DFT results

transition state for diffusion of S into the Si-terminated tetragonal MoSi2(112) surface, 1.2 S/nm², most stable subsurface site at depth ≤ 2.15 Å ↔ most stable site at depth 2.15–4.3 Å by rev-vdW-DF2 (remark: rough, as the saddle is mainly a motion of other atoms; the saddle leads to a state with a displaced host atom) → lower frequency of the two S modes orthogonal to the reaction coordinate in a rigid host 263 cm⁻¹, vibrational wavenumber of S in the frozen host (upper of two modes normal to the path) 339 cm⁻¹
interstitial S in the subsurface of Al/Sc-terminated Al3Sc(111), energetically most favourable site up to 2.15 Å into the slab, at 1.1 S atoms per square nanometre by rev-vdW-DF2 (remark: metastable, as a structure with a displaced host atom lies over 1 eV lower) → frequency ν of the softest of the three localized S modes with the host held fixed 178 cm⁻¹, frequency ν of the second stiffest of the three localized S modes with the host held fixed 232 cm⁻¹, S vib. freq. (fixed host, max. of 3 modes) 400 cm⁻¹
transition state for diffusion of S into the Al-terminated θ-CuAl2(001) surface, 1.4 S atoms/nm², between its most stable site on the surface and that 2.15 to 5 Å deep by rev-vdW-DF2 (remark: rough, as the saddle is mainly a motion of other atoms) → lower frequency of the two S modes orthogonal to the reaction coordinate in a rigid host 227 cm⁻¹, vibrational wavenumber of S in the frozen host (upper of two modes normal to the path) 248 cm⁻¹
transition state for S diffusion into Ir(111), S coverage 1.7 atoms/nm², between the most stable surface site and the most stable subsurface site up to 2.15 Å deep by rev-vdW-DF2 → lower frequency of the two S modes orthogonal to the reaction coordinate in a rigid host 248 cm⁻¹, vibrational wavenumber of S in the frozen host (upper of two modes normal to the path) 412 cm⁻¹